{"formula": "hcp Ni", "sg": "P6_3/mmc, no. 194", "xc": "SevenNet-l3i5 (machine-learned potential)", "remark": "without LO-TO splitting", "highest optical phonon frequency at Γ [cm⁻¹]": 293}
{"formula": "CoCs2F5", "sg": "P4/mmm, no. 123", "xc": "MS1", "magnetization M [Bohr magnetons per atom]": 0.00}
{"formula": "TlRuCrO6", "sg": "P-31m", "xc": "TM", "DOS within ~0.4 eV of EF [states/eV per atom]": 0.650, "electron spin polarization in an energy window around EF [%]": 31.26, "maximum atom-resolved spin moment [μ_B]": 1.806}
{"formula": "Al5GaIn2S4Te4", "sg": "Cm, no. 8", "case": "(100) in-plane biaxial strain of +3.6%, no out-of-plane cell relaxation", "xc": "HSE06+D3", "calculated lowest direct band-gap energy E_dir [eV]": 0.968, "strain energy [meV/atom]": 20.56, "average in-plane stress (σxx + σyy)/2 (tensile > 0) [GPa]": 3.149}
{"formula": "AuGaS2", "sg": "P4_2/m, no. 84", "xc": "DFT-PBEsol", "lowest Γ-point phonon frequency excluding acoustic modes (imaginary reported as negative) [cm⁻¹]": 49.08, "average ε∞": 4.662, "n∞ (orientational average)": 2.159, "refractive index difference ne − no": 0.116}
{"formula": "Ba3Ga4Sn2", "sg": "C2/m, no. 12", "xc": "SevenNet-l3i5 (machine-learned potential)", "cell volume per atom [Å³ per atom]": 31.6}
{"formula": "Al6Mg2N", "sg": "Fm-3m, no. 225", "case": "in the Mg2Sc6N lattice", "xc": "PET-MAD-S 1.6 (machine-learned potential)", "C11 [GPa]": 3.29, "C12 [GPa]": 6.12, "C44 [GPa]": -10.79}
{"formula": "AgAlCoCu", "sg": "Pmmm, no. 47", "case": "in the PtAgCuAl lattice", "xc": "DFT (LDA)", "magnetization M [Bohr magnetons per atom]": 0.00}
{"formula": "Ba4S8SbY", "sg": "Cmmm, no. 65", "xc": "GW (G₀W₀@HSE06)", "calculated band gap [eV]": 2.02}
{"formula": "Cu4GaInZr10", "sg": "Cmmm, no. 65", "case": "external pressure of 5 GPa", "xc": "DFT-PBEsol", "cell volume per atom [Å³ per atom]": 17.9}
{"formula": "GeSSe3Sn", "sg": "Cm, no. 8", "xc": "r2SCAN+rVV10", "volumetric mass density [g/cc]": 5.300, "average nearest-neighbour interatomic distance [Å]": 2.545, "length of lattice vector a [Å]": 13.77, "cell length b [Å]": 3.677, "unit-cell parameter c [Å]": 6.365, "conventional unit-cell parameter β [°]": 116.5}
{"formula": "CScTeY", "sg": "P6_3mc, no. 186", "xc": "DFT-HSE06", "calculated band gap [eV]": 0.00}